- wurtzite cadmium(II) sulfide, interstitial Co atom (Co<sub>i</sub>): r2SCAN+rVV10 (remark: a lower state may be missing) unpaired-electron count n<sub>unp</sub> at a net charge of +2 3, unpaired-electron count n<sub>unp</sub> at a net charge of +1 2, μ_Co in the PAW sphere at defect charge state q = +2 2.36 μB, μ_Co in the PAW sphere at defect charge state q = +1 1.87 μB
- GaAl<sub>3</sub>P<sub>4</sub> in P-43m, Bi incorporated on the P sublattice (Bi<sub>P</sub>), alloy with ordered site occupancies: r2SCAN meta-GGA unpaired-electron count n<sub>unp</sub> at a net charge of +1 1, unpaired-electron count n<sub>unp</sub> at a net charge of 0 0.0, μ_Bi in the PAW sphere at defect charge state q = +1 0.31 μB
- α-trisilicon tetranitride, Rh incorporated on the Si sublattice (Rh<sub>Si</sub>), Wyckoff 6c, CN = 4 (N), d<sub>avg</sub> = 1.74 Å: r2SCAN meta-GGA (remark: the spin is unsure) unpaired-electron count n<sub>unp</sub> at a net charge of +1 0.0, unpaired-electron count n<sub>unp</sub> at a net charge of 0 1, unpaired-electron count n<sub>unp</sub> at a net charge of -3 0.0, unpaired-electron count n<sub>unp</sub> at a net charge of -4 1, unpaired-electron count n<sub>unp</sub> at a net charge of -5 0.0
- zinc-blende gallium monophosphide in F-43m, O incorporated on the P sublattice (O<sub>P</sub>): r2SCAN meta-GGA unpaired-electron count n<sub>unp</sub> at a net charge of +1 0.0, unpaired-electron count n<sub>unp</sub> at a net charge of 0 1, unpaired-electron count n<sub>unp</sub> at a net charge of -1 0.0, μ_O in the PAW sphere at defect charge state q = 0 0.05 μB
- ScAl<sub>7</sub>N<sub>8</sub> in Cm, W incorporated on the Sc sublattice (W<sub>Sc</sub>), alloy with ordered site occupancies: r2SCAN meta-GGA (remark: the spin is unsure) unpaired-electron count n<sub>unp</sub> at a net charge of +3 0.0, unpaired-electron count n<sub>unp</sub> at a net charge of +2 1, unpaired-electron count n<sub>unp</sub> at a net charge of +1 2, unpaired-electron count n<sub>unp</sub> at a net charge of 0 3, μ_W in the PAW sphere at defect charge state q = +2 0.78 μB, μ_W in the PAW sphere at defect charge state q = +1 1.56 μB
- α-aluminium oxide in R-3c, W incorporated on the Al sublattice (W<sub>Al</sub>): r2SCAN meta-GGA (remark: the spin is unsure) unpaired-electron count n<sub>unp</sub> at a net charge of -3 0.0, unpaired-electron count n<sub>unp</sub> at a net charge of -4 1
- hexagonal lanthanum(III) oxide in P-3m1, interstitial N atom (N<sub>i</sub>): r2SCAN meta-GGA (remark: the spin is unsure; a lower state may be missing) unpaired-electron count n<sub>unp</sub> at a net charge of +3 0.0, unpaired-electron count n<sub>unp</sub> at a net charge of +2 1, unpaired-electron count n<sub>unp</sub> at a net charge of +1 2, unpaired-electron count n<sub>unp</sub> at a net charge of 0 1, unpaired-electron count n<sub>unp</sub> at a net charge of -1 0.0, μ_N in the PAW sphere at defect charge state q = +2 0.41 μB
- HfSiO4 in I41/amd, Zn on Si's site: r2SCAN meta-GGA (remark: the spin is unsure) unpaired-electron count n<sub>unp</sub> at a net charge of 0 2, unpaired-electron count n<sub>unp</sub> at a net charge of -1 1, unpaired-electron count n<sub>unp</sub> at a net charge of -2 0.0
- ferroelectric LiNbO3 in R3c, Ti on Li's site: r2SCAN meta-GGA (remark: the spin is unsure) unpaired-electron count n<sub>unp</sub> at a net charge of +3 0.0, unpaired-electron count n<sub>unp</sub> at a net charge of +2 1, unpaired-electron count n<sub>unp</sub> at a net charge of +1 0.0, μ_Ti in the PAW sphere at defect charge state q = +2 0.53 μB
- hafnium zirconate (HfZrO<sub>4</sub>) in P-1, In incorporated on the Hf sublattice (In<sub>Hf</sub>), alloy with ordered site occupancies: r2SCAN meta-GGA unpaired-electron count n<sub>unp</sub> at a net charge of +1 0.0, unpaired-electron count n<sub>unp</sub> at a net charge of 0 1, unpaired-electron count n<sub>unp</sub> at a net charge of -1 0.0
- monoclinic hafnium dioxide in P2<sub>1</sub>/c, C incorporated on the Hf sublattice (C<sub>Hf</sub>): r2SCAN meta-GGA unpaired-electron count n<sub>unp</sub> at a net charge of +3 1, unpaired-electron count n<sub>unp</sub> at a net charge of +2 0.0, unpaired-electron count n<sub>unp</sub> at a net charge of +1 1, unpaired-electron count n<sub>unp</sub> at a net charge of 0 0.0, unpaired-electron count n<sub>unp</sub> at a net charge of -2 0.0, unpaired-electron count n<sub>unp</sub> at a net charge of -4 0.0
- GeSi<sub>3</sub> in P-4m2, La incorporated on the Si sublattice (La<sub>Si</sub>), ordered alloy, host site 2g (neighbors: 2 × Si, 2 × Ge, ⟨d⟩ = 2.38 Å): r2SCAN meta-GGA unpaired-electron count n<sub>unp</sub> at a net charge of +1 0.0, unpaired-electron count n<sub>unp</sub> at a net charge of 0 1, unpaired-electron count n<sub>unp</sub> at a net charge of -1 0.0, μ_La in the PAW sphere at defect charge state q = 0 0.04 μB
- wurtzite aluminium nitride, Zr incorporated on the Al sublattice (Zr<sub>Al</sub>): r2SCAN meta-GGA (remark: the spin is unsure) unpaired-electron count n<sub>unp</sub> at a net charge of +1 0.0, unpaired-electron count n<sub>unp</sub> at a net charge of 0 1, unpaired-electron count n<sub>unp</sub> at a net charge of -1 2, μ_Zr in the PAW sphere at defect charge state q = 0 0.56 μB, μ_Zr in the PAW sphere at defect charge state q = -1 0.95 μB
- alpha-quartz germanium oxide in P3<sub>1</sub>21, interstitial Mo atom (Mo<sub>i</sub>): r2SCAN meta-GGA (remark: the spin is unsure; a lower state may be missing) unpaired-electron count n<sub>unp</sub> at a net charge of +6 0.0, unpaired-electron count n<sub>unp</sub> at a net charge of +5 1, unpaired-electron count n<sub>unp</sub> at a net charge of +4 2, unpaired-electron count n<sub>unp</sub> at a net charge of +3 1, unpaired-electron count n<sub>unp</sub> at a net charge of +2 0.0, unpaired-electron count n<sub>unp</sub> at a net charge of +1 1
- zinc-blende indium monoarsenide in F-43m, interstitial Mn atom (Mn<sub>i</sub>): r2SCAN+rVV10 (remark: a lower state may be missing) unpaired-electron count n<sub>unp</sub> at a net charge of +2 5, μ_Mn in the PAW sphere at defect charge state q = +2 4.21 μB
- ceria (CeO2) in Fm-3m, N on O's site: r2SCAN meta-GGA unpaired-electron count n<sub>unp</sub> at a net charge of +5 0.0, unpaired-electron count n<sub>unp</sub> at a net charge of +4 1, unpaired-electron count n<sub>unp</sub> at a net charge of +2 1, unpaired-electron count n<sub>unp</sub> at a net charge of +1 0.0, unpaired-electron count n<sub>unp</sub> at a net charge of -1 0.0
- zinc-blende aluminium antimonide, interstitial Ru atom (Ru<sub>i</sub>): r2SCAN+rVV10 (remark: the spin is unsure; a lower state may be missing) unpaired-electron count n<sub>unp</sub> at a net charge of +2 0.0, unpaired-electron count n<sub>unp</sub> at a net charge of +1 1, unpaired-electron count n<sub>unp</sub> at a net charge of 0 2, unpaired-electron count n<sub>unp</sub> at a net charge of -2 0.0, μ_Ru in the PAW sphere at defect charge state q = +1 0.88 μB, μ_Ru in the PAW sphere at defect charge state q = 0 1.52 μB
- c-boron monophosphide, Mo incorporated on the B sublattice (Mo<sub>B</sub>): r2SCAN meta-GGA (remark: the spin is unsure) unpaired-electron count n<sub>unp</sub> at a net charge of +1 2, unpaired-electron count n<sub>unp</sub> at a net charge of 0 1, unpaired-electron count n<sub>unp</sub> at a net charge of -1 0.0, μ_Mo in the PAW sphere at defect charge state q = +1 1.56 μB, μ_Mo in the PAW sphere at defect charge state q = 0 0.77 μB
- CuAu-I GaAlAs<sub>2</sub>, Ru incorporated on the Ga sublattice (Ru<sub>Ga</sub>), alloy with ordered site occupancies: r2SCAN meta-GGA (remark: the spin is unsure) unpaired-electron count n<sub>unp</sub> at a net charge of +1 0.0, unpaired-electron count n<sub>unp</sub> at a net charge of 0 1, unpaired-electron count n<sub>unp</sub> at a net charge of -1 2, unpaired-electron count n<sub>unp</sub> at a net charge of -2 3, μ_Ru in the PAW sphere at defect charge state q = 0 0.58 μB, μ_Ru in the PAW sphere at defect charge state q = -1 1.17 μB
- diamond-cubic Ge in Fd-3m, Nb on Ge's site: r2SCAN meta-GGA (remark: the spin is unsure) unpaired-electron count n<sub>unp</sub> at a net charge of +1 0.0, unpaired-electron count n<sub>unp</sub> at a net charge of 0 1, unpaired-electron count n<sub>unp</sub> at a net charge of -1 2, μ_Nb in the PAW sphere at defect charge state q = 0 0.55 μB, μ_Nb in the PAW sphere at defect charge state q = -1 1.03 μB
- lead zirconate titanate 50/50 (Pb<sub>2</sub>ZrTiO<sub>6</sub>) in R3m, interstitial Mo atom (Mo<sub>i</sub>): r2SCAN meta-GGA (remark: the spin is unsure; a lower state may be missing) unpaired-electron count n<sub>unp</sub> at a net charge of 0 2, unpaired-electron count n<sub>unp</sub> at a net charge of -1 1
- disilicon dinitride oxide (Si<sub>2</sub>ON<sub>2</sub>) in Cmc2<sub>1</sub>, Pt incorporated on the Si sublattice (Pt<sub>Si</sub>): r2SCAN meta-GGA (remark: the spin is unsure) unpaired-electron count n<sub>unp</sub> at a net charge of +2 0.0, unpaired-electron count n<sub>unp</sub> at a net charge of +1 1, unpaired-electron count n<sub>unp</sub> at a net charge of 0 0.0, unpaired-electron count n<sub>unp</sub> at a net charge of -1 1, unpaired-electron count n<sub>unp</sub> at a net charge of -3 1, unpaired-electron count n<sub>unp</sub> at a net charge of -4 0.0
- zinc-blende GeSi in F-43m, Li on Si's site: r2SCAN meta-GGA (remark: the spin is unsure) unpaired-electron count n<sub>unp</sub> at a net charge of 0 1, unpaired-electron count n<sub>unp</sub> at a net charge of -2 1, μ_Li in the PAW sphere at defect charge state q = 0 0.05 μB, μ_Li in the PAW sphere at defect charge state q = -2 0.05 μB
- 4H-SiC in P63mc, interstitial Ag: r2SCAN meta-GGA (remark: the spin is unsure; a lower state may be missing) unpaired-electron count n<sub>unp</sub> at a net charge of +2 1, unpaired-electron count n<sub>unp</sub> at a net charge of +1 0.0, μ_Ag in the PAW sphere at defect charge state q = +2 0.13 μB